First-principles data

compound; symmetry; case; method; E_form [eV/atom]
Cd5HgS2Se4; P3; -; DFT-PBEsol; -0.5
HgIn2PbI2Cl2; Cm; -; DFT-PBEsol; -0.7
Fe3Pt4Ni2; C2/m; -; DFT-PBEsol; -0.2
Cs4TeHI; I4mm; -; PET-OMat-S (machine-learned potential); -1.0
CdSiSb2; I-42d; -; DFT-HSE06; 0.0
MgCd2Hg2Se5; I-4m2; -; DFT-PBEsol; -0.5
Cu2Te; Cmcm; two-dimensional crystal, layer number N = 1; r²SCAN+rVV10; 0.1
Mo6C5; C2/m; -; DFT-r2SCAN; 0.0